DFT results

1. adsorbate-free (0001) surface of the α polymorph of Al₂O₃, band of the Si-O stretch of O bonded to three Al and Si (mixed with the symmetric Al-O stretch of O bonded to three Al and Si; one mode per cell) at the reacting site after the step SiMe3Cl → SiMe3* + Cl*, 1.4 nm² cell: PBEsol (remark: not checked against measurements; other bonds also changed, which the equation doesn't show; the product may have lower forms) infrared intensity (per cell, field normal to the surface) 98 km/mol
2. a-SiO₂ with 4.1 surface OH sites per nm², band of the Si-O stretch of OH bonded to Si (mixed with the symmetric Si-O stretch of OH bonded to Si; motion of the slab's own bonds; the 3rd highest in wavenumber of 3 such; one mode per cell) at the reacting site after the step O-H* + SiMe3Cl → O-SiMe3* + HCl, 1.5 nm² cell: PBEsol (remark: not checked against measurements; one small patch, and a learned potential made the glass; the product may have lower forms) infrared intensity (per cell, field normal to the surface) 12 km/mol